{"formula": "NaScS2", "sg": "R-3m", "case": "-1.5% [11-20] uniaxial strain", "xc": "GGA-PBEsol", "frequency of the lowest Γ-point optical mode (negative values denote imaginary frequencies) [cm^-1]": 143.8, "relative permittivity εr (electronic contribution, averaged over directions)": 6.314, "zero-frequency electronic refractive index (directional average)": 2.513}
{"formula": "SnZrSSe3", "sg": "P21/m", "xc": "PET-OMAD-S+D3(BJ) (machine-learned potential)", "frequency of the lowest Γ-point optical mode (negative values denote imaginary frequencies) [cm^-1]": 40.48}
{"formula": "C4H6I2N2Zn", "sg": "Cmcm", "case": "at a pressure of 2 GPa", "xc": "r2SCAN+D3(BJ)", "frequency of the lowest Γ-point optical mode (negative values denote imaginary frequencies) [cm^-1]": -222.8}
{"formula": "ScSeF", "sg": "Pmmn", "xc": "SevenNet-l3i5+D3(BJ) (machine-learned potential)", "frequency of the lowest Γ-point optical mode (negative values denote imaginary frequencies) [cm^-1]": 59.33}